Simulation summary

We ran PBE on Li2Ni3Si (P-3m1) and found that its formation energy is -0.33 eV per atom. When CsCuH2 (C2/c) is calculated with r2SCAN, the formation energy is -0.21 eV per atom. When PtZr2 (I4/mcm) is calculated with r2SCAN, the formation energy is -0.82 eV per atom. When Ba2BeO5Ti (Imm2) is calculated with r2SCAN, the formation energy is -3.10 eV per atom. We ran r2SCAN on Lu3GaZr2F20 (C2/c) and found that its formation energy is -3.99 eV per atom. We ran HSE06 on GaO6SbZn2 (R3) and found that its formation energy is -1.57 eV per atom. We ran PBEsol on MgPd4PtSe (P4/mmm) and found that its formation energy is -0.44 eV per atom. We ran r2SCAN on Sc2RuIn (P4/mmm) and found that its formation energy is -0.66 eV per atom. When As2CaLi2Zn2 (R-3m) is calculated with r2SCAN, the formation energy is -0.74 eV per atom. We ran r2SCAN on LiPt2Zr (P63/mmc) and found that its formation energy is -0.96 eV per atom. We ran r²SCAN+rVV10 on As4CuInSi2 (I-4) and found that its formation energy is -0.17 eV per atom. When PdPt2 (P63/mmc) is calculated with r2SCAN, the formation energy is -0.01 eV per atom. We ran r2SCAN on Cd3Tm (Cmcm) and found that its formation energy is -0.30 eV per atom. We ran r2SCAN on CdO8P2Th (P-1) and found that its formation energy is -2.79 eV per atom. We ran r2SCAN on α-Hg2MoO4 and found that its formation energy is -1.38 eV per atom. We ran PBEsol on AsGaNi4Pt (P4/mmm) and found that its formation energy is -0.36 eV per atom. When AuCs3Ge4 (Pmmn) is calculated with r2SCAN, the formation energy is -0.34 eV per atom. When IrNNi2Zn (P4/mmm) is calculated with r2SCAN, the formation energy is 0.02 eV per atom. When BaHg2O2 (C2/m) is calculated with r²SCAN+rVV10, the formation energy is -1.40 eV per atom. We ran r²SCAN+rVV10 on AgBiCl6Cs2 (P-3m1) and found that its formation energy is -1.63 eV per atom. We ran r²SCAN+rVV10 on HgI4 (C222) and found that its formation energy is -0.11 eV per atom. We ran r2SCAN on CaH6Ir (R3m) and found that its formation energy is -0.19 eV per atom. We ran r2SCAN on Al2NO3Sc (R3m) and found that its formation energy is -2.98 eV per atom. We ran r2SCAN on LiScAu2 (Fm-3m) and found that its formation energy is -0.71 eV per atom.